Computed values

Calculations on cubic hafnium dioxide with DFT-PBEsol yield an energy relative to the Pca21 structure of 51.26 meV/atom.